According to DD-PBE0 on HSE06 geometries, C on Si's site next to a vacancy of Si in 4H-SiC [P63mc] (4H polytype, charge -1, spin 3/2, on the hexagonal site of Si and the quasi-cubic site of Si, about Cs symmetry, nucleus: C with 4 C at 1.57 to 1.69 Å, part of the defect, 1.57 Å from the atom with the most spin) has an isotropic HFCC for ¹³C of -8.89 MHz, an axial component b of the carbon-13 hyperfine tensor (A∥ = a + 2b) of 0.35 MHz and a local spin population from Voronoi analysis of -0.008 electrons.

According to ωB97M-V/SMD//B3LYP-D4 with 12 explicit outer waters, [Ga(NO2)(H2O)5]2+ in water (octahedral, singlet, ligand bound by 1 O; ligand, in any protonation state: nitrite) has a total charge on the outer waters from IAO population analysis of 0.81 e.

At the PBE0-D3(BJ)//ωB97X-D3(BJ) level, the gas-phase reaction CoCp2 + Si(NH2)4 → Co(NHSi(NH2)3)Cp + CpH (second reactant: a molecular model of an amino group; surface modeled: silicon nitride) (remark: not checked against measurements; the saddle lies below the separated products; another of the model's groups binds in the highest saddle, which may lie too low) shows an enthalpic barrier on the quartet potential energy surface at 298 K with respect to infinitely separated reactants of 69.2 kJ/mol.

At the HISS + transition-state theory with r2SCAN prefactors level, an O vacancy in amorphous In-Ga oxide (In:Ga = 3:1) (180-atom sample no. 5) (remark: a learned potential made the glass; not checked against measurements; corrected for the glass's own relaxation) shows a log10 D (cm²/s) at 100 °C, q = +2 of -25.8, a log10 D (cm²/s) at 200 °C, q = +2 of -20.3, a log10 D (cm²/s) at 300 °C, q = +2 of -16.8 and a log10 D (cm²/s) at 400 °C, q = +2 of -14.4.

At the HSE06 on r2SCAN geometries level, an In atom (neighbours O at 2.14, 2.16, 2.17, 2.21, 2.24 and 2.33 Å; nearest metal Zn at 3.15 Å; 2.84 Å from the defect) at interstitial H (charge 0; as H on metal; nearest metals Zn at 1.8 Å, Ga at 2.6 Å, Zn at 2.8 Å, In at 2.8 Å and In at 3.1 Å) in amorphous InGaZnO_x (In/Ga/Zn molar ratio 4/2/3) (remark: a learned potential made the glass; the structure isn't a minimum in HSE06; this form is never the stable one in HSE06) shows a s-orbital spin population in the atom's PAW sphere of -0.002 electrons, a p-orbital spin population in the atom's PAW sphere of -0.002 electrons and a spin-up minus spin-down d occupation in the atom's PAW sphere of 0.000 electrons.

At the r2SCAN-D4//ωB97X-D3(BJ) level, gas-phase negative ion formation via e⁻ + PHCl → PH⁻ + Cl (remark: not checked against measurements) shows a thermodynamic energy threshold E_thr at 0 K of 2.40 eV.

At the PBE0-D3(BJ)//ωB97X-D3(BJ) level, the gas-phase dissociative ionization e⁻ + W(O)Me2 → W(O)Me⁺ + CH3 + 2 e⁻ (remark: not checked against measurements; a ground state's spin is unsure) shows a thermodynamic energy threshold E_thr at 0 K of 10.77 eV.

At the HSE level, a B interstitial in ordered Ga0.125Al0.875N [Cm, no. 8] (chemically ordered alloy) (remark: a lower state may be missing; this method missed its lab check on levels) shows an emission FWHM at room temperature for hole capture in charge state +1 of 0.81 eV.